Calculated properties

GaAl2As2Sb (I-4m2), +1.5% uniaxial strain along [100]; r2SCAN meta-GGA; volume: 25.2 Å³/atom
KCdGaTe3 (P1); TPSSh; theoretical band gap: 1.03 eV
hexagonal-diamond Ge (P63/mmc), -1% uniaxial strain along [1-100]; GGA-PBEsol; lowest optical phonon at the zone centre (negative if imaginary): 49.88 cm⁻¹
Cu2HgSnSTe3 (Cm); GGA-PBEsol; formation energy: -0.16 eV/atom
PtPd (I41/amd); LAK; density of states within about 0.2 eV of the Fermi level: 2.022 states/eV per atom; mean Fermi velocity: 2.543 10⁵ m/s
SrAlSnH (P3m1); PET-OMat-S+D3(BJ) (machine-learned potential); formation energy: -0.49 eV/atom
SrMgS2O8 (R-3); PBE0+SOC; theoretical smallest direct gap: 9.012 eV
VW3N4 (Amm2); r2SCAN meta-GGA; formation energy: -0.51 eV/atom
AuInPd (F-43m); SevenNet-0 (machine-learned potential); highest zone-centre vibration of the computed cell: 155.8 cm⁻¹
anti-CdI2-type dititanium monoxide, +3% shear strain between [11-20] and [1-100]; HSE12s; lowest optical phonon at the zone centre (negative if imaginary): 182.5 cm⁻¹
Y2Cl3I3 (P-6); GGA-PBEsol; lowest optical phonon at the zone centre (negative if imaginary): 33.45 cm⁻¹; mean electronic relative permittivity: 4.936; long-wavelength refractive index (mean over directions): 2.222; birefringence (extraordinary less ordinary index): 0.162
RuPdSi2 (Pmc21); GGA-PBEsol; lowest optical phonon at the zone centre (negative if imaginary): 110.1 cm⁻¹
Sc2PtCuAl4 (Amm2); GGA-PBEsol; elastic Debye temperature: 450.2 K
stannite Ag2CdSnS4; HSE06 hybrid DFT; formation energy: -0.46 eV/atom [experimental value: Ag2CdSnS4 (phase not stated): formation enthalpy -383.3 kJ/mol (298 K)]
MnFe2Al3 (P4/mmm), at 4 GPa; HLE17; density of states within about 0.2 eV of the Fermi level: 0.874 states/eV per atom; spin polarisation near the Fermi level: -60.52 %; largest spin moment on one atom: 3.277 μB
Sr2MnZnO2Se2 (Cm); WC (remark: doubtful: it includes the strain energy of another functional's geometry); formation energy: -1.85 eV/atom